First-principles data

compound & space group & functional & remark & highest Γ-point phonon frequency [cm⁻¹] \\
\hline
NiCuAl4 & C2/m & MACE-MPA-0 (machine-learned potential) & without LO-TO splitting & 379 \\
Mn7N2Ni & P4/mmm & MACE-MPA-0 (machine-learned potential) & without LO-TO splitting & 672 \\
NbTi5 & Amm2 & SevenNet-0 (machine-learned potential) & doubtful; without LO-TO splitting & 144 \\
LaScSe3 & P21/m & DFT-PBEsol & without LO-TO splitting & 300 \\
Co5Ti & F-43m & DFT-PBEsol & doubtful; without LO-TO splitting & 428 \\
ScTiNi & P-62m & PET-OMat-S (machine-learned potential) & without LO-TO splitting & 278 \\
Fe5Ga & P4/mmm & DFT-PBEsol & without LO-TO splitting & 287 \\
BiCr2IrO8 & Cmmm & MACE-MPA-0 (machine-learned potential) & without LO-TO splitting & 704 \\